Compound & Symmetry & Case & Functional & Result \\
\hline
Co4Ga3Ge & R3 & As incorporated on the Ge sublattice, 1 in 4 & DFT (PBEsol) & DOS near E_F (about ±0.4 eV) 0.854 states/eV per atom; spin polarisation of the electronic states near the Fermi level -28.69 %; maximum atom-resolved spin moment 0.650 Bohr magnetons \\
Po3Se & Im-3m & - & r2SCAN meta-GGA & DOS near E_F (about ±0.4 eV) 0.620 states/eV per atom; Poisson's ratio (Hill) 0.426; polycrystalline P-wave velocity 2.721 km/s; polycrystalline transverse sound velocity 0.975 km/s; θ_D^el 102.3 K \\